First-principles data

shorted thin-film capacitor of wurtzite-structured Ga0.67Sc0.33N(0001) with Ru-terminated RuAl(001) as top and bottom electrodes, 8 cation planes thick, ordered alloy with zigzag chains of the rarer cation, CsCl-type RuAl strained to fit the film, single domain, at the interface that the polarization points toward
functional: r2SCAN+rVV10
remark: not checked against measurements; an interface reacted
areal density of Ga(film)–Ru(electrode) contacts: 23.5 per nm²
closest Ga(film)···Ru(electrode) contact: 2.43 Å
average Ga–Ru contact length (Ga in the film, Ru in the electrode): 2.68 Å
areal density of Sc(film)–Ru(electrode) contacts: 14.1 per nm²
closest Sc(film)···Ru(electrode) contact: 2.58 Å
average Sc–Ru contact length (Sc in the film, Ru in the electrode): 3.00 Å